Calculated properties

| Crystal | Symmetry | Case | Theory | Remark | Result |
|---|---|---|---|---|---|
| planar-constrained hexagonal h-Al0.67Sc0.33N with 2.08% of the cations replaced by Zn and 2.08% by Si | - | stress-free, one quasi-random Al30Sc16SiZnN48 cell | HSE06 on r2SCAN+rVV10 geometries | this method missed its lab check | calculated band gap (counting any defect levels) 2.91 eV |
| amorphous In-Ga-Zn oxide (In:Ga:Zn = 1:1:2) | - | 15 O atoms (those within 4 Å of the defect) at an O vacancy holding one H (charge -1; as H on metal; the missing O was bonded to 1 In, 1 Ga and 2 Zn; nearest metals In at 1.6 Å, Ga at 1.6 Å, Zn at 2.5 Å, Ga at 2.9 Å and Zn at 2.9 Å) | r²SCAN | not checked against measurements; a learned potential made the glass; metals trap two of the electrons, and in HSE06 such forms are almost never as stable as charge +1; without the cell's charged background, about 0.2 eV higher per unit of positive charge | mean O 1s binding energy shift in the initial-state approximation, relative to the same atoms without the defect -0.16 eV |
| hydroxylated anatase TiO2(001) with 4.7 terminal OH groups per nm² | - | band of the O-H stretch of hydrogen-bonded OH bonded to Ti (the lower in wavenumber of 2 such; 2 modes per cell), 1.3 nm² cell | GGA-PBEsol | the real surface's full reconstruction is left out | bond length averaged over the stretching bonds 1.031 Å |
| dissociation of one N(CH3)2 ligand from adsorbed Mo((CH3)3CN)2(N(CH3)2)2, giving Mo((CH3)3CN)2(N(CH3)2)* and N(CH3)2*, on Mo(110) at a CH3 precoverage of 5.7 nm⁻² | - | 1.75 nm² cell | optB88-vdW//rev-vdW-DF2 | the same calculation in rev-vdW-DF2 missed its lab check on clean surfaces' barriers; the saddle has no imaginary mode on a rigid slab; getting through the layer probably has a higher barrier; it binds differently on the clean surface | change in transition-state energy from the clean surface, with both energies relative to the gas 3.46 eV |
| InP | - | magnesium replacing indium paired with a phosphorus monovacancy, charge +1, spin 1/2, about C3v symmetry, nucleus: P with 4 In at 2.55 to 2.56 Å, 6.29 Å from the atom with the most spin, mean of 3 alike | DD-PBE0 on HSE06 geometries | this charge is never the stable one | Voronoi atomic spin population ρ 0.008 electrons |
| α-Al2O3 | R-3c | C on Al's site next to Ga on Al's site, charge +2, C1 symmetry, local vibrational mode: the highest of 3 | r²SCAN | - | mode kinetic energy fraction on the defect C 0.75; fractional contribution to the kinetic energy of the mode from one oxygen atom located 1.29 Å from the defect carbon 0.16; fractional contribution to the mode's kinetic energy from the larger contributor of 2 oxygen atoms 1.30 Å from the defect's carbon 0.05; kinetic energy distribution (KED) fraction for the more weakly contributing of 2 O atoms located 1.30 Å from the defect C 0.02; vibration angle of the defect's C atom with respect to the c-axis 88 deg |
| InGaZnO4 (amorphous, quench rate = 3 K/ps) | - | O atom (bonded to 1 In, 1 Ga and 1 Zn; 3.51 Å from the defect) at interstitial H (charge -1; as a hydroxyl; nearest metals Zn at 2.5 Å, In at 2.5 Å, Zn at 2.5 Å, In at 2.6 Å and Zn at 2.6 Å) | LAK on r2SCAN geometries | such values missed their lab check; a learned potential made the glass; it may ionize in a larger cell; metals trap two of the electrons, and in HSE06 such forms are almost never as stable as charge +1; includes a lasting rearrangement of the glass | C_Q (e²qQ/h) of ¹⁷O 5.02 MHz |
| Al2Au | No. 225 | potassium replacing gold, rich limits set by the pure elements or spontaneous vacancies, ignoring other compounds | RPBE on r2SCAN geometries | not checked against measurements | solution energy of K under Au-rich conditions, relative to bulk K 5.29 eV; solution energy of K under Al-rich conditions, relative to bulk K 4.03 eV |
| silicon vacancy near the interface of SiO2 with the two polar faces of 4H-SiC in model 4 | - | 1.3 Å into the 4H-SiC from interface 2, the C face, (000-1), of 4H-SiC against SiO2, at a site bonded to 4 C | HISS | one site in one model; the defect moves or rebonds away from this site; includes a wider rearrangement of the stack; its rebonding leaves an atom further out short of a bond; the same calculation in HSE06 missed its lab check | effective electron correlation energy, U_eff, of the defect in charge state -1 1.28 eV |
| Al3Ni2 | No. 164 | He at a vacancy trap on the Al sublattice, the lowest of the inequivalent Al sites, He next to 5 Ni and 3 Al, including the vacancy's formation, He taken from He gas, removed Al referred to the pure element | r²SCAN | not checked against measurements; a lower form may have been missed | energy of solution ΔE_sol (ZPE not included) 4.80 eV; heat of solution with zero-point correction 4.86 eV |
| vapor-phase protonolysis MeCpRh(chd) + HCOOH → Rh(HCOO)(chd) + MeCpH | - | MeCpH: 1-methylcyclopentadiene, chd: 1,3-cyclohexadiene | PW6B95-D3(BJ)//ωB97X-D3(BJ) | the same calculation in ωB97M-V missed its lab check on transition metals' reaction enthalpies | heat of reaction ΔH at 298 K 96.4 kJ/mol |
| indium gallium oxide (amorphous, 1 In per 2 Ga) | - | O atom (bonded to 3 Ga; 3.12 Å from the defect) at an O vacancy with one H 3.4 Å away (charge +1; as H on metal; the missing O was bonded to 1 In and 3 Ga; the metals nearest to the vacant site are Ga at 1.8 Å, Ga at 2.0 Å, Ga at 2.2 Å, In at 2.7 Å and Ga at 3.3 Å) | r²SCAN | such values missed their lab check; a learned potential made the glass | C_Q (e²qQ/h) of ¹⁷O 5.54 MHz; ηQ 0.81 |
| amorphous phase of In-Ga-Zn-O with 1:3:6 cation stoichiometry | - | O atom (bonded to 1 In, 1 Ga and 2 Zn; to 1 In, 1 Ga and 1 Zn without the defect; 2.59 Å from the defect) at an O vacancy with one H 4.0 Å away (charge -1; as H on metal; the missing O was bonded to 2 Ga and 2 Zn; the metals nearest to the vacant site are Ga at 1.3 Å, Zn at 1.8 Å, Zn at 2.0 Å, Zn at 3.1 Å and Ga at 3.6 Å) | r²SCAN | such values missed their lab check; a learned potential made the glass; metals trap two of the electrons, and in HSE06 such forms are almost never as stable as charge +1; includes a lasting rearrangement of the glass | C_Q (e²qQ/h) of ¹⁷O -2.62 MHz; ηQ 0.63 |
| gaseous Pt(MeCp)Me2(NH2)⁺ | - | doublet, cation of: amidodimethyl(methylcyclopentadienyl)platinum | ωB97X-D3(BJ) | - | Hirshfeld charge on Pt 0.59 e; MeCp Hirshfeld charge 0.31 e; net Hirshfeld charge of each methyl (CH3) ligand -0.02 e; Hirshfeld charge of the amido ligand 0.14 e; spin population (Hirshfeld) of the platinum atom 0.24; Hirshfeld spin population of the methylcyclopentadienyl group 0.13 |
| gas-phase abstraction Ir(acac)(cod) + CH3 → Ir(CH3C(O)CHC(CH2)O)(cod) + CH4 | - | acac: acetylacetonate, cod: 1,5-cyclooctadiene | ωB97M-V//ωB97X-D3(BJ) | this method missed its lab check on transition metals' reaction enthalpies | heat of reaction ΔH at 298 K -44.1 kJ/mol; free enthalpy of reaction ΔrG at 100 °C and 1 bar -41.6 kJ/mol; free enthalpy of reaction ΔrG at 200 °C and 1 bar -41.1 kJ/mol; free enthalpy of reaction ΔrG at 300 °C and 1 bar -40.6 kJ/mol; free enthalpy of reaction ΔrG at 400 °C and 1 bar -40.0 kJ/mol |
| oxidative addition reaction RhCl(CO)2 + Cl2 → RhCl3(CO)2 in the gas phase | - | - | r2SCAN-D4 on a saddle from the learned potential OrbMol-v2 | not checked against measurements; DFT didn't confirm this saddle | relative electronic energy ΔE of the singlet TS (separated reactants as zero) -50.1 kJ/mol |
| neutral aqueous hydrolysis of Si(OH)2F–OSi(OH)3 (a cluster mimicking SiO2) at the Si–O bond | - | 2 further explicit waters, in pure water, associative path | LC-ωPBE-D3(BJ)/SMD//B3LYP-D4 | this method missed its lab check; in ωB97M-V/SMD it lies below a neighboring minimum, so is no barrier from that side | Gibbs free energy of the second transition state (H transfer) relative to the separated reactants at 25 °C 48.4 kJ/mol; Gibbs energy ΔG of transition state 3 (hydrogen transfer step) with respect to infinitely separated reactants at 25 °C 53.9 kJ/mol |
| hexagonal La2O3 | - | fluorine replacing oxygen paired with hafnium replacing lanthanum, charge -1, spin 1/2, on the O site with 6 La at a mean 2.73 Å, about C1 symmetry, nucleus: La with 7 O at 2.30 to 2.90 Å, 3.7 Å from the atom with the most spin | HSE06 | the cell is far too small for this state | Voronoi atomic spin population ρ 0.093 electrons; local s-channel spin population (PAW-sphere projection) 0.001 electrons; Np↑ − Np↓ in the atom's PAW sphere 0.004 electrons; integrated d spin density inside the atomic PAW sphere 0.037 electrons; Nf↑ − Nf↓ in the atom's PAW sphere 0.008 electrons |
| saddle point for F migration into the Si/Ti-terminated (210) surface of TiSi | - | axes b < c < a, 1.0 F atoms/nm², between its most stable site on the surface and that up to 2.15 Å deep | rev-vdW-DF2 | - | maximum host-atom displacement 0.60 Å; strain energy in the host matrix 1.27 eV |
| baddeleyite (ZrO2) | - | carbon replacing oxygen paired with yttrium replacing zirconium, charge +3, on the O site with 3 Zr at 2.05 to 2.16 Å, atom: Y with 6 O at 2.12 to 2.30 Å, part of the defect | r²SCAN | - | ground-state q_Bader(Y) 2.22 e |
| SrF2 | No. 225 | fluorite-type structure, in shear on (001) along [110], other stresses relaxed | r²SCAN | on a k-mesh that may miss the band edges | calculated energy gap Eg at a shearing strain of 17.5% 7.52 eV; calculated energy gap Eg at a shearing strain of 21% 7.48 eV |
| clean (100) surface of germanium with p(2×2) ordering of buckled dimers | - | N atom (in C6H18N3Sn; bonded to 2 C and Sn, and to Ge of the surface; one of 2 alike) of reacted Sn(NMe2)4 (split into C6H18N3Sn (on Ge) and C2H6N (on Ge)), coverage 0.78 per nm² | PBEsol ΔSCF on r2SCAN+rVV10 geometries | not checked against measurements; other products may be lower | N 1s XPS peak shift in binding energy, referenced to the N site bonded to 2 C and Sn in the gas-phase TDMASn precursor 0.14 eV |
| AlN(10-10) with one OH adsorbed at each top-layer Al site and one H at each top-layer N site | - | Si atom (bonded to 2 H and 2 Cl, and to O of the surface) of intact adsorbed SiH2Cl2, coverage 1.08 per nm² | r2SCAN on r2SCAN+rVV10 geometries | the surface is metastable, as it has a lower form | ground-state partial charge on Si from Bader analysis 2.79 e; Bader charge of Si with the core hole (hole charge included) 2.12 e; increase in the adsorbate's Bader electron population with the core hole (an overestimate of the charge transfer) 0.23 |
| wurtzite ZnO with Be on 25% of the cation sites | - | (0001) film at +2% biaxial strain, one quasi-random Zn36Be12O48 cell, uniform polarization reversal through the layered hexagonal structure | r2SCAN+rVV10 | not checked against measurements | ferroelectric switching barrier 180.1 meV per formula unit; energy of the switched state referenced to the as-built state, dopants staying on the same sites -2.8 meV per formula unit; switched charge density along c divided by two (Ps) 84.5 μC/cm2 |
| gas-phase unimolecular decomposition of the BCl2(NiPr2) cation to the BCl2 cation and neutral NiPr2 | - | - | ωB97M-V//ωB97X-D3(BJ) | not checked against measurements | dissociation energy D_0 3.95 eV |
| gallium zinc oxide (amorphous, 1 Ga per 1 Zn) | - | O atom (bonded to 3 Ga at 1.87 to 2.07 Å), defect-free, quenched sample 4 | LAK on r2SCAN geometries | such values missed their lab check; a learned potential made the glass | C_Q (e²qQ/h) of ¹⁷O 4.81 MHz |
| Nb_2 cluster on the clean TaC(100) surface | - | lowest form found, unreacted with the surface | RPBE | the same calculation in r2SCAN+rVV10 missed its lab check | Eb/n relative to isolated adatoms (positive = attractive) 0.99 eV; reaction energy for cluster(N) → cluster(N−1) + isolated adatom, all adsorbed 1.99 eV; ΔE per atom relative to bulk metal 1.43 eV; mean adsorption energy per atom relative to free atoms (positive = exothermic) 4.96 eV |
| otherwise clean (110)-oriented AlSb surface | - | reaction H2(g) + CH3* → H* + CH4(g) (exchange with a surface group; the molecule's H atom bonds to the surface group's C atom, and the rest of the molecule stays on the surface) at a surface Al atom, a neighbouring Sb bears H, 1.61 nm² cell | transition-state theory on RPBE//r2SCAN+rVV10 | not checked against measurements | log10 of the number of barrier crossings per second per free site from the gas at 1 Torr, 400 °C -7.5; log10 of the number of barrier crossings per second per free site from the gas at 1 Torr, 550 °C -5.5; log10 of the number of barrier crossings per second per free site from the gas at 1 Torr, 700 °C -4.2 |
| surface reaction CH2CCCCH_ads → CH2CCC_ads + CH_ads at the Co/Si-terminated (110) surface of CoSi2 | - | - | rev-vdW-DF2 | not checked against measurements | reaction energy E_rxn, non-interacting separate adsorbates 0.23 eV |
| gas-phase formation of TaBrI4 and HBr from TaBr2I3 and HI by protonolysis | - | - | transition-state theory with Eckart tunneling on CCSD(T)//ωB97X-D3(BJ) | the same calculation in ωB97M-V missed its lab check on rates; its basis overbinds saddles with such heavy atoms, so the barrier is probably too low | log10 of the bimolecular rate constant in cm³/(molecule·s) at 100 °C (high-pressure limit) -16.8; log10 of the bimolecular rate constant in cm³/(molecule·s) at 200 °C (high-pressure limit) -16.1; log10 of the bimolecular rate constant in cm³/(molecule·s) at 300 °C (high-pressure limit) -15.6; log10 of the bimolecular rate constant in cm³/(molecule·s) at 400 °C (high-pressure limit) -15.3 |
| bare MgO(100) slab | - | one impact of a neutral 50 eV Ar atom, incident along the normal, aimed at a point 0.1 Å from the middle of the widest gap between the top atoms, on a line that passes 1.40 Å from O at the top and 1.45 Å from Mg at the top, slab at 0 K | r2SCAN molecular dynamics | the total energy wasn't well conserved; one trajectory, not a mean | maximum E_recoil over all Mg atoms of the slab 6.00 eV; maximum E_recoil over all O atoms of the slab 6.07 eV |
| 4H-SiC | P63mc | Mg on Si's site next to Mg on Si's site, on the quasi-cubic site of Si and the quasi-cubic site of Si, net spin 2 μB at charge -2 and 1 μB at charge -3 | DD-r2SCAN | the spin is unsure; the pair isn't bound at some charges; such values missed their lab check | Eem for electron capture at q = -2 (vertical, if radiative) 1.52 eV; vertical electron photoionization energy of the defect in charge state -3 2.19 eV; vertical photoluminescence energy for hole capture at charge -3 1.31 eV; E_abs for hole photoemission to the valence band from q = -2 (vertical) 1.98 eV |